Compound, Space group, Functional, Result
silver gold fluoride (Ag5AuF6), "C2/m, No. 12", DFT-r2SCAN, dNN(Au–F) 2.00 Å; dNN(Ag–F) 2.28 Å
palladium copper arsenide (Pd14CuAs), "Amm2, No. 38", DFT-r2SCAN, dNN(Pd–As) 2.54 Å; dNN(Pd–Cu) 2.58 Å; smallest palladium–palladium separation d_min 2.68 Å
Sc2AgZn2, P4/mbm, DFT-r2SCAN, smallest zinc–zinc separation d_min 2.57 Å; dNN(Sc–Zn) 2.75 Å; dNN(Ag–Zn) 2.77 Å
Mg2SnS, R-3m, DFT-r2SCAN, dNN(Mg–S) 2.57 Å; dNN(Mg–Sn) 3.04 Å
titanium palladium antimonide (TiPd8Sb2), "Immm, No. 71", DFT-r2SCAN, dNN(Ti–Pd) 2.66 Å; dNN(Pd–Sb) 2.68 Å
ordered Zr0.5Ti0.5Bi2, "I422, No. 97", r²SCAN+rVV10, dNN(Zr–Ti) 3.03 Å; dNN(Ti–Bi) 3.07 Å
titanium iridium nitride (Ti3IrN), "Cmcm, No. 63", DFT-r2SCAN, dNN(Ti–N) 2.08 Å; dNN(Ti–Ir) 2.62 Å
Y2BeAlBO7, "P21, No. 4", DFT-r2SCAN, dNN(B–O) 1.44 Å; dNN(Be–O) 1.58 Å; dNN(Al–O) 1.73 Å; dNN(Y–O) 2.28 Å
Ca4GeBr5, "C2/m, No. 12", r²SCAN+rVV10, dNN(Ca–Br) 2.87 Å; dNN(Ca–Ge) 2.93 Å
ordered Mg0.5Cd0.5In2S4, "R3m, No. 160", DFT-r2SCAN, dNN(Cd–S) 2.50 Å; dNN(In–S) 2.50 Å; dNN(Mg–S) 2.56 Å
cesium radium americium oxide (Cs2RaAm2O7), "I4/mmm, No. 139", DFT-r2SCAN, dNN(Am–O) 1.96 Å; dNN(Ra–O) 2.99 Å; dNN(Cs–O) 3.12 Å
Hf-Zr-Pd compound HfZr2Pd, "P4/mmm, No. 123", DFT-r2SCAN, dNN(Zr–Pd) 2.90 Å; dNN(Hf–Zr) 3.11 Å